First-principles data

We ran r²SCAN+D3(BJ) on Ca2P (R-3m) (-1.5% biaxial strain in the (0001) plane) and found that its ε$_⊥$ (normal to the (0001) plane) is 0.752 %.
We ran DFT-PBE on an isolated sheet of MoTe$_2$ (uniaxial strain of +1% in the sheet plane, transverse to the shortest primitive vector) and found that its work function is 4.47 eV.
We ran CHGNet 0.3.0 (machine-learned potential) on ZrOHCl (Pmm2) (+1.6% isotropic strain within the (001) plane) (remark: doubtful: it relaxed to a cell whose proportions differ from the given one's by over 8%) and found that its ΔE vs. the undeformed cell is 2.005 meV per atom and its average in-plane stress (tensile positive) is 1.687 GPa.
When ScGaAl$_2$N$_4$ (Cm) (+2.4% biaxial strain parallel to (010), zero out-of-plane strain) is calculated with DFT-PBEsol, the computed E$_g$ is 2.52 eV.
When SbTe$_4$ (P4/mcc) is calculated with MACE-MPA-0 (machine-learned potential), the mean atomic volume is 34.2 A^3/atom.
When B$_2$NP (P$\bar{6}$m2) is calculated with rev-vdW-DF2, the elastic stiffness coefficient c$_{44}$ is 8.55 GPa and the Poisson's ratio (Voigt–Reuss–Hill average) is 0.294.
We ran Stillinger-Weber (force field) on an isolated sheet of WSTe (in-plane ε$_{xx}$ = ε$_{yy}$ = -0.5%) (remark: without LO-TO splitting) and found that its highest phonon wavenumber at q = 0 (without LO–TO splitting) is 484 cm-1.
We ran DFT-PBEsol on Fe$_5$Co$_3$ (Im$\bar{3}$m) and found that its lattice constant a is 5.606 angstrom, its density ρ is 8.598 g/cc and its average nearest-neighbor distance ⟨d$_{NN}$⟩ is 2.427 angstrom.